DFT results

Compound; Functional; Remark; Adatom migration barrier for hopping in the most favorable direction [eV]; E_a (exchange mechanism, adatom with surface atom) [eV]
Hf adatom on Pd(100); r2SCAN+rVV10; "this method missed its lab check on barriers; the slab's magnetism may be an artefact"; 1.430; 0.518
a single Co adatom on Ag(100); DFT (PBEsol); the same calculation in r2SCAN+rVV10 missed its lab check on barriers; 0.829; 0.488